DFT results

PBE predicts that RbYCr2O6 [P4/mmm] (-3.6% uniaxial strain along [100]) has a volume of 11.1 Å³ per atom. PET-OMat-S (machine-learned potential) predicts that Tl₅Sb₄Bi [#8] (remark: without LO-TO splitting) has a highest zone-center phonon of 128 cm⁻¹. LDA gives SiC [#166] a computed band gap of 0.41 eV. Measurements on SiC (4H, P63mc) find a band gap of 3.23 eV (300 K). PBE+D3(BJ) predicts that ZrTiSe4 [P2/m] (+1% biaxial strain in the (100) plane) has a longest distance from Se to its first shell of neighbours of 2.671 Å and a strain normal to the (100) plane of -0.503 %. PET-OMat-S (machine-learned potential) gives ilmenite-type MgSnO3 [R-3] a volume of 11.7 Å³ per atom. r2SCAN gives Ag₂Cu₂Al [#71] a volume of 14.5 Å³ per atom. PET-MAD-S 1.6 (machine-learned potential) gives hexagonal BaTiO₃ [#194] (uniaxial [11̄00] strain of +2%) a lowest optical phonon at the zone centre (negative if imaginary) of -156.6 cm⁻¹. LDA predicts that K2AuF5 [Cmcm] has a hole mass (harmonic mean over directions) of 3.650 m_e.